DFT results

Si0.5Ge0.5(100), with OH on each dimer's Si and H on its Ge, on alternate sides of the row, etch step (*Ge)(*GeH)(*Si)Si(OH) + HF(g) + H2O(g) → (*Ge)(*GeH)(*Si)SiF + H2O(g) + H2O(g) (HF replacing OH, with H2O as the proton's relay), at the Si that starts bonded to O at 1.66, Si at 2.36, Ge at 2.40 and Ge at 2.47 Å, whose 1.66 Å bond breaks, 1.22 nm² cell by HSE06-D3(BJ)//r2SCAN+rVV10 (remark: r2SCAN+rVV10 missed its lab check on barriers; one random arrangement of the alloy; the saddle covers only part of the step) → activation barrier (from the adsorbed state) 0.61 eV, transition-state energy (relative to the separated reactants) -0.61 eV, reverse barrier (from the adsorbed products) 0.46 eV, overall barrier (largest rise from any state to a later one, desorption included) 0.87 eV
oxidation of the Si–Ge bond in the SiGe cluster model SiH2(OH)-Ge(GeH3)3 by H2O2 in aqueous solution, 3 further explicit waters, etchant at 1 mol/L, multistep oxidation by r2SCAN-D4/SMD//B3LYP-D4 (remark: this method missed its lab check; ωB97M-V's barriers for Ge and SiGe are far above those from measured etch rates) → Gibbs energy barrier at 25 °C (largest rise from the reactants or any minimum reached first) 63.7 kJ/mol, log10 of the Eyring rate per bond in s⁻¹ (25 °C, 1 mol/L of etchant) 1.6
the gas-phase reaction W(CO)5(thf) → W(CO)5 + THF, thf: tetrahydrofuran by a collision-limit estimate on CCSD(T)//PBE0-D3(BJ) (remark: not checked against measurements) → log10 of an upper bound on the high-pressure rate constant in s⁻¹ (200 °C) 4.7, log10 of an upper bound on the high-pressure rate constant in s⁻¹ (300 °C) 7.2, log10 of an upper bound on the high-pressure rate constant in s⁻¹ (400 °C) 8.9
bare amorphous InGaZnO4, Cl atom (bonded to Si; one of 2 alike) of intact adsorbed SiHCl3, coverage 0.86 per nm² by PBEsol ΔSCF on r2SCAN+rVV10 geometries (remark: its lab check passed, but had no case like this; one small patch, and a learned potential made the glass; partly dissociated, with a bond stretched by over 18%; at best metastable, as a reacted form is lower) → core-level Cl 2p3/2 binding energy (from the vacuum level of the adsorbate-free surface, calibrated to one measured line) 205.70 eV
GaN (wurtzite), Ca content 16.7% and Hf content 16.7% of cation sites, stress-free, one quasi-random Ga32Ca8Hf8N48 cell, lowest unconstrained path found for polarization reversal in 48 formula units by HSE06 on r2SCAN+rVV10 geometries → calculated band gap (at the transition state) 2.78 eV
WSi2 (C11b) (211) twin boundary with Al on W sites, one solute atom per 0.85 nm² by DFT-PBEsol (remark: not checked against measurements) → Rice-Wang change in the work of separation per solute atom (negative if embrittling) (solute at its most stable site on either fracture surface) -2.01 eV
gas-phase reaction HfF3(OH) → HfF3 + OH by a collision-limit estimate on CCSD(T)//PBE0-D3(BJ) (remark: not checked against measurements) → log10 of an upper bound on the high-pressure rate constant in s⁻¹ (200 °C) -44.8, log10 of an upper bound on the high-pressure rate constant in s⁻¹ (300 °C) -34.0, log10 of an upper bound on the high-pressure rate constant in s⁻¹ (400 °C) -26.5
AlN (wurtzite), Zn content 8.33% and Zr content 8.33% of cation sites, (0001) film at -2% biaxial strain, one quasi-random Al40Zn4Zr4N48 cell by r2SCAN+rVV10 (remark: this method missed its lab check) → electromechanical coupling kt² 5.0 %
gas-phase reaction between SiHCl3 and CH3 yielding SiCl3 and CH4 by abstraction by PBE0-D3(BJ)//ωB97X-D3(BJ) → reaction enthalpy at 298 K -61.4 kJ/mol
H-terminated Si(100)-(2×1), one H per surface dimer atom, reaction Si-H* + MoCl5 → Si-Cl* + MoHCl4 at a full inhibitor layer of butylphosphonic acid (bound by BuPO3H2 + H* → PC4H10O3* + H2; 5.1 per nm²), 1.18 nm² cell by HSE06-D3(BJ)//r2SCAN+rVV10 (remark: not checked against measurements; a surface atom is drawn up, over an unknown barrier; from a constrained structure, not a true saddle; its electronic state is in doubt; other bonds change too) → transition-state energy (relative to the separated reactants) 2.12 eV, activation barrier (from the adsorbed state) 2.70 eV, shift of the transition-state energy by the inhibitor (inhibited less uninhibited surface, each at its best site) 2.38 eV
aqueous-phase [Cu(C2H4NO2)(H2O)4]+, octahedral, doublet, ligand bound by 1 amine N and 1 carboxyl O; ligand, in any protonation state: glycinate by B3LYP-D4/C-PCM with 12 explicit outer waters → mean bond length from Cu to the ligand's carboxyl O 1.970 Å, mean bond length from Cu to the ligand's amine N 2.016 Å, mean bond length from Cu to water 2.261 Å, number of hydrogen bonds donated to the outer waters 8, number of hydrogen bonds accepted from the outer waters 6
Si_Co defect 2.1 Å beneath the Al/Co-terminated (110) surface of CoAl by r2SCAN+rVV10 on rescaled rev-vdW-DF2 geometries (remark: the same calculation in rev-vdW-DF2 missed its lab check on pure metals; the slab may have a lower magnetic state; metastable, as a structure with a displaced host atom lies lower) → substitution energy (Si taken from solid Si, Co returned to ferromagnetic solid Co) 1.22 eV, segregation energy (from the like site 4.1 Å deep, negative if this site is favored) -1.00 eV
H2* + Cl* → HCl* + H* on an Al/Ni-terminated NiAl(110) slab by harmonic transition-state theory on rev-vdW-DF2 (remark: this method missed its lab check on barriers; DFT didn't follow the whole path) → log10 of the forward rate constant in s⁻¹ (200 °C, per site at unit coverages) 2.3, log10 of the forward rate constant in s⁻¹ (300 °C, per site at unit coverages) 3.7, log10 of the forward rate constant in s⁻¹ (400 °C, per site at unit coverages) 4.6, log10 of the backward rate constant in s⁻¹ (300 °C, per site at unit coverages) 10.0
a-GaZnO (Ga:Zn = 5:1), O atom (bonded to 3 Ga; 3.84 Å from the defect) at an O vacancy (charge 0; the missing O was bonded to 2 Ga and 2 Zn; nearest metals Ga at 1.5 Å, Ga at 1.7 Å, Zn at 2.5 Å, Zn at 2.6 Å and Ga at 3.3 Å) by DFT-r2SCAN (remark: such values missed their lab check; a learned potential made the glass) → quadrupole coupling C_Q of ¹⁷O -5.65 MHz, field-gradient asymmetry η 0.82
the aqueous reaction NH3 + Si(OH)3(SiH3) → Si(OH)3(NH2) + SiH4, undissociated molecules at 1 mol/L in pure water, no explicit solvent by r2SCAN-D4/SMD//B3LYP-D4 (remark: checked against only a few measurements) → Gibbs energy of reaction at 25 °C -77.2 kJ/mol
isolated MgO(100) slab of 7 cation planes built from the B1 (Fm-3m) phase, 3×3 cell, bare, doped with 1 Ca for Mg per 79 Å² cell, dopants in the second cation layer by LDA on r2SCAN+rVV10 geometries (remark: the same calculation in r2SCAN+rVV10 missed its lab check) → segregation energy from the film's middle (negative if favorable) -0.021 eV per Ca
acid dissociation [InCl2(H2O)4]⁺ ⇌ [InCl2(OH)(H2O)3] + H⁺ in water by LC-ωPBE-D3(BJ)/SMD//B3LYP-D4 with no outer waters and a literature proton hydration energy (remark: the same calculation in ωB97M-V/SMD missed its lab check; the method's mean absolute error on like measurements is 4.1 log units) → pKa at 25 °C 6.1
monoclinic HfO2 in P21/c, As on Hf's site, charge -1, atom: O with 1 As at 1.87 Å and 2 Hf at 2.11 to 2.12 Å, 1.9 Å from the defect by DFT-r2SCAN → Bader charge of O (ground state) -1.27 e, change in the Bader charge of O (from the perfect crystal) 0.02 e
amorphous phase of In-Ga-Zn-O with 4:1:1 cation stoichiometry, O atom (bonded to 3 In and 1 Ga; 3.52 Å from the defect) at interstitial H (charge -1; as H on metal; nearest metals In at 1.9 Å, In at 2.2 Å, In at 2.5 Å, In at 2.6 Å and Zn at 3.2 Å) by DFT-r2SCAN (remark: such values missed their lab check; a learned potential made the glass; usually not the lowest form at this charge; includes a lasting rearrangement of the glass) → quadrupole coupling C_Q of ¹⁷O 2.22 MHz, field-gradient asymmetry η 0.53
(101)-oriented alpha-cristobalite SiO2 with 4.9 Q3 Si-OH surface sites per nm², band of the C-H stretch of CH bonded to two C (5 modes per cell) at the reacting site after the step O-H* + SiPh(OMe)3 → O-SiPh(OMe)2* + MeOH, 1.6 nm² cell by rev-vdW-DF2 (remark: the product may have lower forms) → mean length of the stretching bonds 1.094 Å
hexagonal Co in P63/mmc, No. 194, isolated 0.49 nm thick (11-20) slab, 4 atomic layers by DFT-PBEsol → largest atomic magnetic moment 1.83 μB, lowest atomic magnetic moment (negative if opposed to the largest) 1.60 μB, net sum of the atomic magnetic moments (per 8-atom cell) 13.72 μB
regular Si-Si bond with added H and OH near the interface of nitrided SiO2 on Si(001), 1.2 Å into the Si from interface 1 by DFT-HSE06 (remark: one site in one model; a lower structure may be missing; not checked against measurements) → binding energy (positive if bound) relative to a free H atom and a free OH radical (charge 0 before and after) 5.77 eV, binding energy (positive if bound) relative to a free H atom and a free OH radical (Fermi level at the VBM of Si) 5.77 eV, binding energy (positive if bound) relative to a free H atom and a free OH radical (Fermi level at mid-gap of Si) 5.77 eV, binding energy (positive if bound) relative to a free H atom and a free OH radical (Fermi level at the CBM of Si) 5.77 eV
silicon-rich amorphous SiN:H containing 13 at.% hydrogen (modeled as Si52N56H16), reaction Si-N + H2O → Si-OH + H-N of one molecule with one Si-N bond, mean over 3 typical bonds by PBE0-D3(BJ) on r2SCAN+rVV10 geometries (remark: barely checked against measurements; the glass is a bond-switching model; probably about 0.2 eV too low, to judge by coupled cluster on molecules; many such bonds gave no path; at some sites the attacked bond doesn't fully break; at some sites it includes the molecule's move from another atom, where it may react more easily) → activation barrier (from the molecule's lowest state beside the bond) 1.89 eV
amorphous phase of In-Ga-Zn-O with 4:2:3 cation stoichiometry, In atom (bonded to 5 O; 3.93 Å from the defect) at an O vacancy holding one H (charge +1; as H on metal; the missing O was bonded to 1 In, 1 Ga and 2 Zn; nearest metals Ga at 1.7 Å, Zn at 2.1 Å, In at 2.5 Å, Zn at 2.8 Å and Zn at 3.5 Å) by DFT-r2SCAN (remark: not checked against measurements; a learned potential made the glass; without the cell's charged background, about 0.2 eV higher per unit of positive charge; with the core hole its sign may differ) → initial-state In 1s binding-energy shift (relative to its element's mean in the defect-free film) 0.15 eV, initial-state In 1s binding-energy shift (relative to the same atom without the defect) 0.27 eV